DFT results

- indium mononitride, Cu substitutional on In, μ$_i$ = μ$_i$(pure element) for every species: r²SCAN with HSE06 band edges (remark: an unsure finite-size correction; not checked against measurements) formation energy (E$_F$ = E$_g$/2) 3.14 eV, most stable charge state with the Fermi level at midgap 1 e
- amorphous gallium-zinc oxide (1:2 Ga:Zn), Ga atom (neighbours O at 1.86, 1.88 and 1.94 Å; nearest metal Zn at 3.17 Å; 1.72 Å from the defect) with the most spin in its sphere at an O vacancy (charge +1; the missing O was bonded to 2 Ga and 2 Zn; nearest metals Ga at 1.7 Å, Zn at 2.4 Å, Zn at 2.7 Å, Ga at 2.9 Å and Zn at 3.3 Å): HSE06 on r²SCAN geometries (remark: a learned potential made the glass; it may ionize in a larger cell; this form is never the stable one in HSE06) s-projected atomic spin population (PAW sphere) 0.193 electrons, p-projected spin density integrated over the atomic PAW sphere 0.123 electrons, d-orbital spin population in the atom's PAW sphere 0.000 electrons
- moly disilicide in I4/mmm, No. 139, C11b, uniaxial tension along [001] superimposed on a constant 4 GPa hydrostatic pressure, remaining stresses relaxed, stress and strain zeroed at the hydrostatic state: r2SCAN (remark: past the first instability in r2SCAN) smallest molybdenum–silicon separation at maximum stress between atoms that were neighbours at zero strain 2.61 Å, maximum Mo–Si bond length at peak stress (bonds as defined in the unstrained crystal) 3.24 Å, shortest interatomic distance d(Si–Si) at the highest stress for pairs that were neighbours before straining 2.84 Å, maximum Si-Si distance at maximum stress among pairs that are neighbors at zero strain 2.85 Å
- gaseous MgPh2: PBE0-D3(BJ) dipole moment 0.01 D, highest occupied molecular orbital (HOMO) energy -6.78 eV, theoretical HOMO/LUMO gap, ΔE$_H$-L 5.98 eV, ZPVE 472.3 kJ/mol, standard molar entropy at 298 K 450 J/(mol K), strongest IR band position (harmonic) 441 1/cm
- (2×2)-O_hcp/Ru(0001) at θ_O = 0.25, Cl atom (bonded to Si, and to Ru of the surface; Cl-Si 2.20 Å, Cl-surface Ru 2.56 Å) of intact adsorbed Si2Cl6, adsorbed at an areal density of 0.99/nm²: PBEsol ΔSCF on r²SCAN+rVV10 geometries (remark: its lab check passed, but had no case like this; at best metastable, as a reacted form is lower) Cl 2p3/2 core-electron binding energy (CEBE) from E$_F$ on a scale anchored to one measured line 199.03 eV
- bare Mo(110) slab, reaction AlEt3 → C6H14Al* + H* (by C-H scission; AlEt3 = triethylaluminium) at a full inhibitor layer of aniline (bound by aniline → C6H6N* + ½ H2; 2.6 per nm²), 1.54 nm² supercell: r²SCAN+rVV10 interatomic distance between the reacting carbon and hydrogen atoms at the transition state 1.94 Å, interatomic distance between the reacting hydrogen and molybdenum atoms at the transition state 1.97 Å, interatomic distance between the reacting carbon and molybdenum atoms at the transition state 3.88 Å
- gaseous LaCl2Br⁺, doublet, cation of: bromodichlorolanthanum: ωB97X-D3(BJ) highest Cl Hirshfeld spin population 0.38, Hirshfeld N$_α$ − N$_β$ for the Br atom 0.61
- diamond cubic Si in Fd-3m, B on Si's site next to a vacancy of Si, charge -1, spin 1, about C3v symmetry, nucleus: Si with 4 Si at 2.36 to 2.37 Å, 3.99 Å from the atom with the most spin, mean of 6 alike: PBEsol on HSE06 geometries integrated spin magnetization in the atom's Voronoi volume 0.031 electrons
- zinc monoxide, N interstitial defect, charge +1, spin 1, about Cs symmetry, nucleus: O with 4 Zn at 1.92 to 1.98 Å, 2.95 Å from the atom with the most spin, mean of 2 alike: DD-PBE0 on HSE06 geometries a$_{iso}$(¹⁷O) -5.00 MHz, oxygen-17 anisotropic hyperfine constant b, defined by A∥ = a + 2b -2.19 MHz, ¹⁷O C$_Q$ -0.97 MHz, integrated spin magnetization in the atom's Voronoi volume 0.024 electrons
- polar orthorhombic Hf$_{0.5}$Zr$_{0.5}$O$_2$ (space group 29) with cation-site Ba at 3.12% and compensating O vacancies on 1.56% of the O sublattice, ε$_{biax}$ = 0%, (001) film, one Zr$_{16}$Hf$_{15}$BaO$_{63}$ SQS, monodomain, axes: 1 long, 3 along P (P = 0 in fluorite): PBEsol (remark: not checked against measurements) piezoelectric stress constant e33 -1.43 C/m2, piezoelectric stress constant e31 -1.51 C/m2, piezoelectric stress constant e32 -1.72 C/m2, piezoelectric stress constant e15 -0.25 C/m2, piezoelectric stress constant e24 0.64 C/m2
- an isolated pair of neutral Ne and Tl atoms, lowest electronic state found, spin-unrestricted: scalar-relativistic ωB97M-V (remark: unlike r2SCAN's) difference between the numbers of majority- and minority-spin electrons at 0.9 Å 1, difference between the numbers of majority- and minority-spin electrons at 1.1 Å 1
- amorphous InGaZnO$_4$ quenched at 270 K/ps, O atom (bonded to 1 In, 1 Ga and 1 Zn at 1.89 to 2.05 Å), defect-free, melt-quenched sample 4: HSE06 on r²SCAN geometries (remark: such values missed their lab check; a learned potential made the glass) ¹⁷O quadrupolar coupling constant C_Q -4.28 MHz
- amorphous Si3N4 with 4.3 NH2 and 4.3 NH per nm², carrying the product of Mo(cht)(CO)3 → Mo(cht)(CO)2* + CO, reaction Mo(cht)(CO)2* + H2 → MoH(cht)(CO)2* + H* (with that H on an atom that held the fragment), 1.16 nm² cell, gas at 10 Pa: transition-state theory on rev-vdW-DF2//r²SCAN+rVV10 (remark: not checked against measurements; a lower path may exist; its edge-sharing tetrahedra may be unusually reactive; one patch of a glass that a learned potential made; other bonds change too; the adsorbed and transition states count from slightly different forms of the surface; the product can fall back, so it assumes a further step that takes 1 s; the reference surface relaxed to a lower form; the slab has a lower form; with estimated vibrations) log10 of the site-normalised net rate (s⁻¹) at 150 °C, parallel reactions not considered -18.2, log10 of the site-normalised net rate (s⁻¹) at 250 °C, parallel reactions not considered -16.8, log10 of the site-normalised net rate (s⁻¹) at 350 °C, parallel reactions not considered -15.9, log10 of the site-normalised net rate (s⁻¹) at 450 °C, parallel reactions not considered -15.2
- carborundum in F$\bar{4}$3m, No. 216, recoiling C atom, single 22.6 eV recoil event, 4 Si nearest neighbours, 184-atom supercell at 0 K, initial velocity ~3° from [111] and 68° from the vector to one of those neighbours, aimed to miss the Si atom 3.2 Å ahead by 1.6 Å: r²SCAN molecular dynamics number of carbon vacancies remaining 1, number of silicon vacancies remaining 0.00, number of surviving interstitials, off-site atoms and antisites 2, number of same-species replacements 0.00, final displacement of the primary knock-on atom 5.8 Å
- monoclinic hafnium(IV) oxide, Si substitutional on Hf next to an O monovacancy, charge +1, spin 1/2, on the O site with 3 Hf at a mean 2.08 Å, about C1 symmetry, nucleus: Hf with 6 O at 2.02 to 2.24 Å, with the most spin: HSE06 (remark: hardly checked against measurements for such a metal; this charge is never the stable one; the orbital term is left out, and may be large; the isotropic part lacks core polarization) ¹⁷⁷Hf Fermi contact hyperfine interaction 251 MHz, b(¹⁷⁷Hf) in A∥ = a + 2b 15.3 MHz
- amorphous Al$_2$O$_3$ with 7.2 OH/nm², Mo(CO)6 adsorbed on a full inhibitor layer of benzenethiol (bound by PhSH + OH* → C6H5S* + H2O; 2.7 per nm²), cell footprint 1.11 nm², gas pressure set to 10 Pa: transition-state theory on HSE06-D3(BJ)//r²SCAN+rVV10 (remark: not checked against measurements; one patch of a glass that a learned potential made; the slab has a lower form; with estimated vibrations) log₁₀ of the equilibrium fractional surface coverage of the undissociated molecule at 250 °C, reactions excluded -4.1